DFT results

| Crystal | Symmetry | Case | Method | Remark | Result |
|---|---|---|---|---|---|
| hcp Co (10$\bar{1}$0) | P6$_{3}$/mmc | 10.6 Å film | GGA-PBEsol | - | density of electronic states g(E) within roughly 0.2 eV on either side of the Fermi level 0.878 states/eV per atom; spin polarization near the Fermi level -66.58 %; maximum spin magnetic moment on a single atom 1.815 μB |
| CuTiGe (100) | Cmcm | 5.6 Å film | GGA-PBE | - | density of electronic states g(E) within roughly 0.2 eV on either side of the Fermi level 0.879 states/eV per atom |
| LuNi$_{2}$B$_{2}$C | I4/mmm | - | r²SCAN | - | density of electronic states g(E) within roughly 0.2 eV on either side of the Fermi level 0.481 states/eV per atom |
| Ta$_{2}$AsP | P$\bar{6}$m2 | - | r2SCAN+SOC | - | density of electronic states g(E) within roughly 0.2 eV on either side of the Fermi level 0.128 states/eV per atom |
| HfTiN$_{2}$ | P4/mmm | - | GGA-PBE | - | density of electronic states g(E) within roughly 0.2 eV on either side of the Fermi level 0.399 states/eV per atom; mean magnitude of the group velocity on the Fermi surface 7.553 10⁵ m/s |
| Fe$_{3}$Ge | - | (111)-oriented film, about 8 Å thick, with Ni for the outermost Fe | GGA-PBEsol | - | density of electronic states g(E) within roughly 0.2 eV on either side of the Fermi level 1.106 states/eV per atom; spin polarization near the Fermi level -67.70 %; maximum spin magnetic moment on a single atom 2.119 μB |
| AuCu$_{3}$ | - | (111)-oriented film, about 11 Å thick | r²SCAN | - | density of electronic states g(E) within roughly 0.2 eV on either side of the Fermi level 0.355 states/eV per atom |
| GaSb | I-4m2 | (100) surface, 10.9 Å film | LDA (VWN) | - | density of electronic states g(E) within roughly 0.2 eV on either side of the Fermi level 0.371 states/eV per atom |
| Fe$_{2}$Ni (10$\bar{1}$1) | P$\bar{3}$m1 | 9.9 Å film | GGA-PBE | - | density of electronic states g(E) within roughly 0.2 eV on either side of the Fermi level 1.151 states/eV per atom; spin polarization near the Fermi level -60.87 %; maximum spin magnetic moment on a single atom 2.801 μB |
| AlIr (11$\bar{2}$0) | R$\bar{3}$m | 7.0 Å film | r²SCAN | doubtful | density of electronic states g(E) within roughly 0.2 eV on either side of the Fermi level 0.612 states/eV per atom |
| Cu (111) | Fm$\bar{3}$m | 6.3 Å film | DFT-LDA | doubtful | density of electronic states g(E) within roughly 0.2 eV on either side of the Fermi level 0.341 states/eV per atom |
| CoNiGeSi (010) | Pmn2$_{1}$ | 10.6 Å film | GGA-PBE | - | density of electronic states g(E) within roughly 0.2 eV on either side of the Fermi level 0.789 states/eV per atom |
| Sn$_{2}$SSe$_{2}$Te | Pm | free-standing 2D crystal, 1 layer | DFT-LDA | - | density of electronic states g(E) within roughly 0.2 eV on either side of the Fermi level 0.154 states/eV per atom |
| Mn2PdNi | - | (110) film, about 8 Å thick (on the ordered crystal's own axes), with Co for the outermost Mn | GGA-PBEsol | - | density of electronic states g(E) within roughly 0.2 eV on either side of the Fermi level 1.122 states/eV per atom; spin polarization near the Fermi level -68.08 %; maximum spin magnetic moment on a single atom 3.377 μB |
| L12 PtNi$_{3}$ (111) | Pm$\bar{3}$m | 4.2 Å film | GGA-PBE | - | density of electronic states g(E) within roughly 0.2 eV on either side of the Fermi level 1.658 states/eV per atom; spin polarization near the Fermi level -78.25 %; maximum spin magnetic moment on a single atom 0.794 μB |
| Ni$_{3}$Te$_{2}$ (010) | P2$_{1}$/m | 5.6 Å film | GGA-PBE | - | density of electronic states g(E) within roughly 0.2 eV on either side of the Fermi level 0.906 states/eV per atom |